Crystal	Symmetry	System	Functional	Remark	Result
LaRuIn4	-	film, in (001) orientation,, ~15 Å thick, indexed on the ordered crystal's axes, outermost In replaced by Al	DFT-HSE06	doubtful: the average over energy may be far from the value at the Fermi level itself, and can even change the other way	N(E) within ~0.2 eV of E_F 0.366 states/eV per atom
La5AgZn4 (110) surface	P4/mmm, #123	7.9 Å thick film	DFT-HSE06	doubtful: the cells may differ in a second way, such as a distortion that only some of them made, so their differences needn't come from the stated change	N(E) within ~0.2 eV of E_F 0.669 states/eV per atom
Zr3PdAu2Zn3 (10-10) surface	P-62m, #189	19.3 Å thick film	DFT-PBEsol	-	N(E) within ~0.2 eV of E_F 0.802 states/eV per atom
VAl5	-	(10-10) film, about 13 Å thick ({11-20} on the underlying hexagonal axes)	DFT-r2SCAN	doubtful	N(E) within ~0.2 eV of E_F 0.393 states/eV per atom; spin polarization P close to the Fermi level -1.56 %; maximum spin magnetic moment on a single atom 2.500 μ_B
WRh (100) surface	Pmma, #51	13.2 Å thick film	DFT (LDA)	-	N(E) within ~0.2 eV of E_F 0.758 states/eV per atom
TiNbMo4Ru2	R-3m, #166	-	DFT-PBEsol	-	N(E) within ~0.2 eV of E_F 1.086 states/eV per atom
CoAu5In4 (010) surface	Cm, #8	8.8 Å thick film	DFT-r2SCAN	-	N(E) within ~0.2 eV of E_F 0.363 states/eV per atom; spin polarization P close to the Fermi level -13.49 %; maximum spin magnetic moment on a single atom 1.967 μ_B
La3CoGa3Sn2 (10-10) surface	P-62m, #189	6.4 Å thick film	DFT-r2SCAN	-	N(E) within ~0.2 eV of E_F 0.601 states/eV per atom